Within ωB97X-D3(BJ), the product adduct in the gas-phase ligand-exchange reaction of HfF4 with Al(CH3)3 to give Hf(CH3)F3 and Al(CH3)2F (singlet state) is found to have a distance between the Hf and F atoms whose bond is broken in the reaction of 2.13 Å, a hafnium-fluorine bond order from Mayer analysis for the bond that the reaction breaks of 0.45, a distance between the Al and C atoms whose bond is broken in the reaction of 4.17 Å, an aluminum-carbon bond order from Mayer analysis for the bond that the reaction breaks of 0.00, a separation of the hafnium and carbon atoms between which the reaction forms a bond of 2.19 Å and a Mayer bond order of the new Hf–C bond made by the reaction of 1.10. An In atom (neighbours O at 2.09, 2.16, 2.17, 2.24 and 2.33 Å; H at 1.88 Å; nearest metal Ga at 3.07 Å; 1.88 Å from the defect) at interstitial H (charge -1; as H on metal; nearest metals In at 1.9 Å, In at 1.9 Å, In at 2.9 Å, Zn at 3.3 Å and Ga at 3.4 Å) in amorphous In-Ga-Zn oxide (In:Ga:Zn = 2:1:1) was studied in r2SCAN ΔSCF (remark: not checked against measurements; a learned potential made the glass; usually not the lowest form at this charge; without the cell's charged background, about 0.2 eV higher per unit of positive charge), where its In 3d binding energy relative to the average for indium in the defect-free film equals -0.27 eV. Within r2SCAN, interstitial N next to interstitial O in diamond cubic Si in Fd-3m (charge -1) (remark: such values missed their lab check; one k-point can split like atoms by about 0.3 eV; the frozen core may make Si's shifts 10 to 20% too large) is found to have a Si 2p initial-state CLS (binding-energy scale, perfect-crystal reference) of one atom at a distance of 1.0 Å from the defect centre of 0.41 eV, a Si 2p initial-state CLS (binding-energy scale, perfect-crystal reference) of one atom at a distance of 2.1 Å from the defect centre of -0.41 eV, a Si 2p BE(defective) − BE(pristine), initial state only, 2-atom mean for the lower-valued of 2 kinds of site at 3.0 Å from the defect centre of -0.45 eV, a Si 2p BE shift vs. defect-free bulk in the initial-state approximation (single atom 3.0 Å from the defect centre, higher-valued of 2 environments at this distance) of 0.34 eV, a Si 2p initial-state CLS (binding-energy scale, perfect-crystal reference) of one atom at a distance of 3.1 Å from the defect centre of -0.02 eV and an initial-state Si 2p core-level binding-energy shift relative to the perfect crystal, averaged over 2 atoms 3.2 Å from the defect center of -0.56 eV. Within rev-vdW-DF2, CHC/MoSi2(10-11) (hexagonal phase, Si termination) is found to have a total net Bader charge summed over the adsorbate atoms of -2.31 e, a ΔΦ_ads at an area of 1.07 nm² per adsorbate of -0.11 eV and a highest harmonic vibrational frequency of the adsorbate of 3006 1/cm.